First-principles data

Compound & Space group & Method & Volume [Å³/atom] \\
\hline
Mo$_{2}$WS$_{3}$Se$_{3}$ & #8 & r2SCAN+D3(BJ) & 19 \\